Calculations on a pair made of a Sc substitutional on Hf and a Ti substitutional on Hf (Sc$_{Hf}$–Ti$_{Hf}$) in baddeleyite-type hafnia (charge 0, spin 1/2, about C1 symmetry, nucleus: Sc with 7 O at 2.12 to 2.32 Å, part of the defect, 2.19 Å from the atom with the most spin) with HSE06 (remark: not checked against measurements; a lower, rearranged state exists) yield a quadrupole coupling eQVzz/h of ⁴⁵Sc of 15.1 MHz and a field-gradient asymmetry η of 0.23.
Calculations on a pair made of a Hf substitutional on Al and a Sc substitutional on Al (Hf$_{Al}$–Sc$_{Al}$) in aluminum nitride (AlN) (charge 0, spin 1/2, about C1 symmetry, nucleus: Sc with 4 N at 2.05 to 2.11 Å, part of the defect and with the most spin) with DD-PBE0 on HSE06 geometries (remark: not checked against measurements) yield a quadrupole coupling eQVzz/h of ⁴⁵Sc of 16.7 MHz.